Simulation summary

| compound | space group | theory | transverse speed of sound in a polycrystal [km/s] | elastic Debye temperature [K] |
|---|---|---|---|---|
| monoclinic Sc<sub>8</sub>Au<sub>6</sub>InSn | #12 | PET-OMAD-S (machine-learned potential) | 1.801 | 224.0 |
| CdSiPAs | Cc | PBEsol | 2.803 | 331.2 |
| orthorhombic CuAgIn<sub>2</sub>Sn<sub>2</sub>Se<sub>8</sub> | #44 | PET-OMAD-S (machine-learned potential) | 1.775 | 204.5 |
| orthorhombic HfNbZr<sub>2</sub>Ti<sub>4</sub>As<sub>4</sub> | #38 | r2SCAN | 3.001 | 386.7 |
| orthorhombic La<sub>4</sub>SbSe<sub>2</sub>S | #69 | PET-MAD-S 1.6 (machine-learned potential) | 2.313 | 249.1 |
| tetragonal ScMnRuSi<sub>2</sub> | #119 | PBEsol | 3.525 | 476.6 |
| tetragonal Co<sub>2</sub>Pd<sub>2</sub>Ni | #107 | PBEsol | 2.962 | 429.0 |
| monoclinic Y<sub>8</sub>CoAgAu | #8 | PET-OMat-S (machine-learned potential) | 1.770 | 198.0 |
| hexagonal La<sub>2</sub>Pt<sub>8</sub>NiPd | #187 | PET-OMat-S (machine-learned potential) | 2.195 | 276.3 |
| orthorhombic Bi<sub>3</sub>InSe<sub>6</sub> | #36 | PBEsol | 1.515 | 166.4 |
| monoclinic Sr<sub>6</sub>Te<sub>4</sub>SSe | #12 | MACE-MPA-0 (machine-learned potential) | 2.219 | 223.6 |
| La4CoBiSb | Amm2 | SevenNet-0 (machine-learned potential) | 1.180 | 127.6 |
| monoclinic IrRuO<sub>4</sub> | #14 | MACE-MPA-0 (machine-learned potential) | 3.482 | 536.2 |
| LaLuCr2CSi2 | Cmcm | PET-OMat-S (machine-learned potential) | 3.215 | 403.8 |
| Pb4Sn2Mg2Te3S5 | P1 | PET-OMAD-S (machine-learned potential) | 1.588 | 175.6 |
| tetragonal Ni<sub>8</sub>Pd<sub>2</sub>Al<sub>5</sub>Ga | #139 | PET-OMat-S (machine-learned potential) | 3.057 | 441.5 |